{"formula": "InGaNAs", "sg": "Pmm2", "xc": "vdW-DF-cx", "electronic density of states near the Fermi level (within about 0.2 eV) [states/eV per atom]": 0.243, "average Fermi velocity [10⁵ m/s]": 5.115}
{"formula": "HfSSe", "sg": "P3m1", "case": "+1.5% [1-100] uniaxial strain", "xc": "rev-vdW-DF2", "remark": "without LO-TO splitting", "highest Γ-point phonon frequency [cm^-1]": 298}